{"compound": "Mn3FeSe6", "space_group": "R3", "method": "DFT (r2SCAN)", "principal component of the electric field gradient at the iron site [×10²¹ V/m²]": 2.35, "EFG asymmetry parameter η at the Fe site": 0.00}
{"compound": "SrMnO3", "space_group": "C222_1", "method": "r2SCAN+U", "principal component of the electric field gradient at the manganese site [×10²¹ V/m²]": -0.75, "EFG asymmetry parameter η at the Mn site": 0.28, "modulus of the manganese nuclear quadrupole coupling e²Qq/h [MHz]": 6.00, "highest ν_NQR(Mn) [MHz]": 1.77}
{"compound": "FeV3S6", "space_group": "P6_322", "method": "DFT (r2SCAN)", "principal component of the electric field gradient at the iron site [×10²¹ V/m²]": 12.8, "EFG asymmetry parameter η at the Fe site": 0.28, "principal component of the electric field gradient at the sulfur site [×10²¹ V/m²]": 3.39, "EFG asymmetry parameter η at the S site": 0.81, "modulus of the sulfur nuclear quadrupole coupling e²Qq/h [MHz]": 5.68, "highest ν_NQR(S) [MHz]": 3.13}
{"compound": "Sr2CuGe", "space_group": "P2_1/m", "method": "DFT (r2SCAN)", "principal component of the electric field gradient at the copper site [×10²¹ V/m²]": -7.95, "EFG asymmetry parameter η at the Cu site": 0.89, "modulus of the copper nuclear quadrupole coupling e²Qq/h [MHz]": 42.3, "highest ν_NQR(Cu) [MHz]": 23.8, "principal component of the electric field gradient at the germanium site [×10²¹ V/m²]": 4.84, "EFG asymmetry parameter η at the Ge site": 0.03}
{"compound": "Sr2MnTaO6", "space_group": "I4/mmm", "method": "r2SCAN+U", "principal component of the electric field gradient at the strontium site [×10²¹ V/m²]": 1.20, "EFG asymmetry parameter η at the Sr site": 0.00, "modulus of the strontium nuclear quadrupole coupling e²Qq/h [MHz]": 8.86, "highest ν_NQR(Sr) [MHz]": 1.48, "principal component of the electric field gradient at the manganese site [×10²¹ V/m²]": -4.40, "EFG asymmetry parameter η at the Mn site": 0.00}
{"compound": "Rb2Cr2US6", "space_group": "C2/m", "method": "r2SCAN+rVV10", "principal component of the electric field gradient at the rubidium site [×10²¹ V/m²]": -8.42, "EFG asymmetry parameter η at the Rb site": 0.13, "modulus of the rubidium nuclear quadrupole coupling e²Qq/h [MHz]": 27.2, "highest ν_NQR(Rb) [MHz]": 13.6, "principal component of the electric field gradient at the chromium site [×10²¹ V/m²]": -0.71, "EFG asymmetry parameter η at the Cr site": 0.59}
{"compound": "Ag2OF2", "space_group": "C2/m", "method": "DFT (r2SCAN)", "principal component of the electric field gradient at the oxygen site [×10²¹ V/m²]": 17.7, "EFG asymmetry parameter η at the O site": 0.26, "modulus of the oxygen nuclear quadrupole coupling e²Qq/h [MHz]": 10.9, "highest ν_NQR(O) [MHz]": 3.24}
{"compound": "MoRh2Cu", "space_group": "Pmmn", "method": "DFT (r2SCAN)", "principal component of the electric field gradient at the copper site [×10²¹ V/m²]": 1.63, "EFG asymmetry parameter η at the Cu site": 0.31, "modulus of the copper nuclear quadrupole coupling e²Qq/h [MHz]": 8.67, "highest ν_NQR(Cu) [MHz]": 4.41}